Simulation summary

* GdScO3 in Pnma: revPBE Gd spin moment 6.79 μB
* Gd2O3 in Ia-3: DFT (LDA) Gd spin moment 6.76 μB